First-principles data

* OPb2Ti5V in Cm: DFT-LDA (remark: doubtful: it includes the strain energy of another functional's geometry) mixing energy relative to Ti6Pb2O and V6Pb2O in the P-3m1 structure -5.026 meV atom⁻¹